Calculated properties

crystal; space group; case; method; remark; net magnetic moment [μB per atom]
TbAu2Si2; I4/mmm; -; DFT (PBEsol); -; 1.16
MgLaCu2; -; (10-10)-cut slab, thickness ~8 Å, Co replacing the outermost Cu atoms; HSE03; -; 0.35
MnNi5; Cmmm; -; vdW-DF2; -; 0.97
FeCu8; I4/mmm; (001) surface, 7.1 Å film; r2SCAN meta-GGA; not the ground state; 0.36